SnGe2Si3N8 (space group Pm); PBEsol; mean electron effective mass 0.36 electron masses